{"compound": "orthorhombic dicobalt carbide", "space_group": "Pnnm, no. 58", "system": "(001)-oriented surface, 5.7 Å thick film", "method": "LDA", "DOS within ~0.2 eV of EF [states/eV per atom]": 1.533}
{"compound": "VFe2Al", "space_group": "Fm-3m", "method": "PBEsol", "remark": "doubtful", "DOS within ~0.2 eV of EF [states/eV per atom]": 0.094}
{"compound": "orthorhombic LaAu", "space_group": "Cmcm, no. 63", "system": "(010)-oriented surface, 22.7 Å thick film", "method": "vdW-DF", "DOS within ~0.2 eV of EF [states/eV per atom]": 0.978}
{"compound": "ZrN", "system": "(10-10) film, about 8 Å thick, with Nb for the outermost Zr", "method": "PBEsol", "DOS within ~0.2 eV of EF [states/eV per atom]": 0.412}
{"compound": "hexagonal NbSiC2", "space_group": "P63mc, no. 186", "system": "(10-10)-oriented surface, 11.0 Å thick film", "method": "r²SCAN+rVV10", "DOS within ~0.2 eV of EF [states/eV per atom]": 0.239}
{"compound": "orthorhombic ruthenium diboride", "space_group": "Pmmn, no. 59", "system": "(100)-oriented surface, 14.2 Å thick film", "method": "r²SCAN", "DOS within ~0.2 eV of EF [states/eV per atom]": 0.247}
{"compound": "ScNbSe4", "space_group": "P2/m", "system": "sheet, 1 layer", "method": "rev-vdW-DF2", "DOS within ~0.2 eV of EF [states/eV per atom]": 0.151}
{"compound": "monoclinic MoSeTe", "space_group": "P21/m, no. 11", "system": "2D slab, number of layers: 1", "method": "PBE+D3(BJ)", "DOS within ~0.2 eV of EF [states/eV per atom]": 0.327}
{"compound": "Ti2AlC MAX phase", "system": "(10-10)-oriented surface, 13.3 Å thick film", "method": "PBE", "DOS within ~0.2 eV of EF [states/eV per atom]": 0.591}
{"compound": "bcc niobium", "method": "PBEsol", "DOS within ~0.2 eV of EF [states/eV per atom]": 1.489, "⟨vF⟩ [10⁵ m/s]": 5.709}
{"compound": "TiCrP", "space_group": "P-62m", "system": "(10-10) surface, 16.5 Å film", "method": "PBEsol", "remark": "doubtful", "DOS within ~0.2 eV of EF [states/eV per atom]": 0.680}
{"compound": "MgAl", "system": "(11-20) film, about 9 Å thick ({110} on the underlying cubic axes)", "method": "LDA", "DOS within ~0.2 eV of EF [states/eV per atom]": 0.410}
{"compound": "orthorhombic tungsten ditelluride", "space_group": "Pmn21, no. 31", "system": "2D slab, 2L", "method": "PBE+D3(BJ)", "DOS within ~0.2 eV of EF [states/eV per atom]": 0.191}
{"compound": "orthorhombic WTiO4", "space_group": "Cmmm, no. 65", "system": "(010)-oriented surface, 13.9 Å thick film", "method": "PBE", "DOS within ~0.2 eV of EF [states/eV per atom]": 0.684}
{"compound": "NbGe2", "space_group": "P6222", "method": "r²SCAN", "DOS within ~0.2 eV of EF [states/eV per atom]": 0.417}
{"compound": "rhombohedral ZnAl3C3", "space_group": "R3m, no. 160", "system": "(11-20)-oriented surface, 6.8 Å thick film", "method": "PBEsol", "DOS within ~0.2 eV of EF [states/eV per atom]": 0.456}
{"compound": "MnPtSb", "space_group": "F-43m", "system": "(110) surface, 6.6 Å film", "method": "PBE", "remark": "doubtful", "DOS within ~0.2 eV of EF [states/eV per atom]": 0.347, "spin polarisation in the vicinity of the Fermi level [%]": 39.65}
{"compound": "rhombohedral NdY", "space_group": "R-3m, no. 166", "method": "LDA (VWN)", "remark": "not the ground state", "DOS within ~0.2 eV of EF [states/eV per atom]": 7.025, "⟨vF⟩ [10⁵ m/s]": 0.672, "spin polarisation in the vicinity of the Fermi level [%]": 80.24, "maximum local spin moment [μB]": 3.524}
{"compound": "bcc vanadium", "system": "(110)-oriented surface, 6.3 Å thick film", "method": "PBEsol", "DOS within ~0.2 eV of EF [states/eV per atom]": 1.574}
{"compound": "Ag3Zn", "system": "(111)-oriented film, thickness t ≈ 9 Å", "method": "LDA", "remark": "doubtful", "DOS within ~0.2 eV of EF [states/eV per atom]": 0.341}
{"compound": "trigonal Zr3CN2", "space_group": "P-3m1, no. 164", "system": "(10-10)-oriented surface, 11.3 Å thick film", "method": "PBE", "DOS within ~0.2 eV of EF [states/eV per atom]": 0.322}
{"compound": "trigonal In2NP", "space_group": "P3m1, no. 156", "method": "PBEsol+D3(BJ)", "DOS within ~0.2 eV of EF [states/eV per atom]": 0.123}
{"compound": "Hf4N3", "space_group": "I4/mmm", "system": "(100) surface, 9.1 Å film", "method": "PBE", "DOS within ~0.2 eV of EF [states/eV per atom]": 0.603}
{"compound": "trigonal TiMoN2", "space_group": "P-3m1, no. 164", "system": "(10-10)-oriented surface, 9.7 Å thick film", "method": "LDA", "DOS within ~0.2 eV of EF [states/eV per atom]": 0.444}